tetragonal Al₄Pd₃Ru (P4/mmm) by r2SCAN meta-GGA => plasma frequency 5.76 eV, rms Fermi velocity 7.75 ×10⁵ m/s, resistivity times mean free path 11.9 ×10⁻¹⁶ Ω m², lowest plasma frequency 4.71 eV, highest plasma frequency 6.22 eV, resistivity times mean free path along best axis 10.3 ×10⁻¹⁶ Ω m²
Cu3AuF8 (P-1) by r²SCAN+U => net moment 0.00 μB per atom